Calculated properties

Rb2PbCl6 (space group Fm-3m), Bi substituting for Pb, 1 in 4 by DFT (PBEsol) (remark: doubtful: the moment doesn't fit the electron count, so bands are partly filled on this k-mesh) → calculated largest spacing between adjacent energy levels near the Fermi level 2.793 eV, calculated gap between the highest occupied and lowest unoccupied levels 0.000 eV
θ-Al2O3 (space group C2/m) by AM05 → calculated largest spacing between adjacent energy levels near the Fermi level 4.454 eV, calculated gap between the highest occupied and lowest unoccupied levels 4.454 eV; vs expt.: band gap 7.4 eV (θ)
Ge3 Si1 (space group R-3m), Ge(Si)[0], +1% biaxial strain in the (0001) plane (cubic {111}), 32-atom supercell by HSE06@PBE → calculated largest spacing between adjacent energy levels near the Fermi level 0.478 eV, calculated gap between the highest occupied and lowest unoccupied levels 0.478 eV
Ga3 In1 S3 Se1 (space group P3m1) by HSE06 hybrid DFT → calculated largest spacing between adjacent energy levels near the Fermi level 1.994 eV, calculated gap between the highest occupied and lowest unoccupied levels 1.994 eV
Co1 Fe1 Li2 O4 (space group R-3m), Cd(Li), site fraction 1/8 by PBEsol0 → calculated largest spacing between adjacent energy levels near the Fermi level 1.449 eV, calculated gap between the highest occupied and lowest unoccupied levels 0.999 eV, total spin moment m_s of the cell 3 μB, largest single-site spin moment (m_max) 0.847 μB
MgCdF4 (space group Cmmm), under +1.5% of biaxial strain in the (010) plane ({110} on the underlying tetragonal axes) by DFT (PBEsol) → calculated largest spacing between adjacent energy levels near the Fermi level 3.939 eV, calculated gap between the highest occupied and lowest unoccupied levels 3.939 eV
K2 Nb1 O6 Ta1 (space group P4/mmm), O(i)[0], simulation box of 30 atoms by r2SCAN meta-GGA → calculated largest spacing between adjacent energy levels near the Fermi level 0.963 eV, calculated gap between the highest occupied and lowest unoccupied levels 0.963 eV; vs expt.: undoped KTa0.5Nb0.5O3 (alloy): band gap 3.6 eV
Ga1 In1 P2 (space group P3m1), Pb(In) (site 3 of 3), site fraction 1/9 by optB86b-vdW → calculated largest spacing between adjacent energy levels near the Fermi level 0.269 eV, calculated gap between the highest occupied and lowest unoccupied levels 0.000 eV; vs expt.: Ga1 In1 P2 (phase not stated): band gap 1.83 eV (p-type layer in tandem cell)
Al1 Ga1 N2 (space group P3m1), Ga(N)[0] (next to 3 Al and 1 Ga), simulation box of 36 atoms by HSE06@PBE → calculated largest spacing between adjacent energy levels near the Fermi level 1.563 eV, calculated gap between the highest occupied and lowest unoccupied levels 0.920 eV, total spin moment m_s of the cell 2 μB, largest single-site spin moment (m_max) 0.419 μB
calcite CaCO3 (space group R-3c), N substituting for O, 1 in 24 by r2SCAN meta-GGA → calculated largest spacing between adjacent energy levels near the Fermi level 3.389 eV, calculated gap between the highest occupied and lowest unoccupied levels 2.318 eV
Ge1 O4 Sn1 (space group P2_1/c), Ge(Sn)[0], simulation box of 24 atoms by PBE0 → calculated largest spacing between adjacent energy levels near the Fermi level 2.513 eV, calculated gap between the highest occupied and lowest unoccupied levels 2.513 eV
Al3 B2 Ga1 N6 (space group Cm), Ga(Al)[0] (site 1 of 3), simulation box of 36 atoms by DFT (PBEsol) → calculated largest spacing between adjacent energy levels near the Fermi level 3.888 eV, calculated gap between the highest occupied and lowest unoccupied levels 3.888 eV
Al1 Au1 C2 N4 (space group C2/m), B(C), 25% B doping by DFT (PBEsol) → calculated largest spacing between adjacent energy levels near the Fermi level 2.050 eV, calculated gap between the highest occupied and lowest unoccupied levels 0.000 eV
Mg1 O2 Zn1 (space group Pmc2_1) by HSEsol → calculated largest spacing between adjacent energy levels near the Fermi level 3.754 eV, calculated gap between the highest occupied and lowest unoccupied levels 3.754 eV; vs expt.: Mg0.5Zn0.5O (alloy): band gap 4.5 eV (film, metastable solid solution)
cubic perovskite rubidium magnesium trifluoride (space group Pm-3m), V(Rb)[0], simulation box of 40 atoms by PBE+D3(BJ) → calculated largest spacing between adjacent energy levels near the Fermi level 7.350 eV, calculated gap between the highest occupied and lowest unoccupied levels 0.000 eV
Ga1 In1 O6 Sc2 (space group R3) by r2SCAN meta-GGA → calculated largest spacing between adjacent energy levels near the Fermi level 3.963 eV, calculated gap between the highest occupied and lowest unoccupied levels 3.963 eV